Calculated properties

Task: estimate the DFT (r2SCAN) result for Cd2Hg2SeSTe2 (Pm).
Answer: maximum zone-centre phonon frequency ω_max of the modelled cell 247.0 cm^-1 and enthalpy of mixing ΔH_mix from the Pm end members CdHgSeTe and CdHgSTe 4.807 meV/atom

Q: What does hybrid DFT (HSE06) give for CsKBiF6 (P3m1)?
A: The maximum zone-centre phonon frequency ω_max of the modelled cell is 478.9 cm^-1.